1. TaNi [P4/mmm]: DFT-PBEsol bulk resistivity at room temperature 15.2 uOhm cm
2. TaVGa [Imma], +1% biaxial strain in the (100) plane, other dimensions held: hybrid DFT (HSE06) calculated band-gap energy 0.00 eV
3. YScN2 [Cmmm, no. 65]: SCAN calculated E_g^dir 0.620 eV
4. LaCuAlSi2 [I4mm, no. 107], in the LaPtAlSi2 lattice: DFT (r2SCAN) ρλ along the c-axis 51.74 10⁻¹⁶ Ω m²
5. Mg2ZnO3 [Immm, no. 71]: DFT (r2SCAN) volume per atom 9.4 Å^3/atom
6. SrCa2Zn [P4mm, no. 99]: PET-OMAD-S (machine-learned potential) (remark: without LO-TO splitting) highest phonon wavenumber at q = 0 (without LO–TO splitting) 155 cm⁻¹
7. TaW3 [Immm, no. 71], (001) in-plane biaxial strain of -1%: DFT (r2SCAN) DOS near E_F (about ±0.2 eV) 0.354 states/eV per atom, average Fermi velocity 7.977 10⁵ m/s, total energy per atom referenced to zero strain 5.170 meV per atom, average of the two in-plane principal stresses (tension taken as positive) -5.088 GPa
8. Ni2CuSn [I4/mmm, no. 139], (001) in-plane biaxial strain of +1%: r2SCAN+rVV10 calculated band-gap energy 0.00 eV
9. Ti2Au2CuZnAl2 [P-4m2, no. 115], in the Sc2Au2CuZnAl2 lattice: GAM DOS near E_F (about ±0.2 eV) 0.831 states/eV per atom
10. KLaSe2 [R-3m, no. 166]: PET-OMat-S (machine-learned potential) volume per atom 32.9 Å^3/atom
11. Li2YAlO4 [I-42m, no. 121]: DFT-PBEsol CBM effective mass 0.45 m_0
12. MgSe2 [C2/m, no. 12]: DFT (r2SCAN) (remark: doubtful: it relaxed to a cell whose proportions differ from the given one's by over 8%) volume per atom 24.7 Å^3/atom
13. TiRu2AgAl2 [Cmmm, no. 65], in the TiRu2RhAl2 lattice: DFT-PBEsol λ_e-ph 0.316, electronic mean free path ℓ at room temperature 7.203 nm
14. ordered CsMg0.5Cd0.5As0.25P0.75 [Fmm2, no. 42]: DFT (r2SCAN) (remark: doubtful) hole conductivity effective mass (directional harmonic mean) 0.634 m_0
15. FrCoF6 [R-3, no. 148]: DFT-PBEsol shear sound speed (polycrystalline) 0.978 km s⁻¹, Debye temperature Θ_D from the average sound velocity 126.1 K
16. Rb2HI [P4/mmm, no. 123]: DFT-PBEsol Debye temperature Θ_D from the average sound velocity 136.3 K
17. GaSb3STe5 [R3m, no. 160]: r2SCAN+rVV10 DOS near E_F (about ±0.2 eV) 0.114 states/eV per atom
18. Hf2Ti2O [P4/mmm, no. 123], uniaxial [110] strain of +2%: MGGAC DOS near E_F (about ±0.2 eV) 0.623 states/eV per atom
19. SnGeO4 [Pmn21]: DFT (r2SCAN) volume per atom 10.7 Å^3/atom
20. Y2SiC2N6 [C2/m, no. 12]: DFT-PBEsol CBM effective mass 1.01 m_0
21. Ti2CuAl3 [Pm, no. 6]: DFT-PBEsol (remark: doubtful: it relaxed to a cell whose proportions differ from the given one's by over 8%; without LO-TO splitting) highest phonon wavenumber at q = 0 (without LO–TO splitting) 374 cm⁻¹
22. ordered In0.25Ga0.5Al0.25As [Pmm2, no. 25]: M08-HX calculated band-gap energy 3.75 eV
23. La4S2TeSeH4 [C2/m, no. 12], (010) in-plane biaxial strain of +0.75%: DFT (r2SCAN) volume per atom 20.0 Å^3/atom
24. EuGe2-type BaSi2, P = 1 GPa: DFT (r2SCAN) Debye temperature Θ_D from the average sound velocity 356.5 K [lab value: BaSi2 (Pnma) at ambient pressure: Debye temperature 260 K]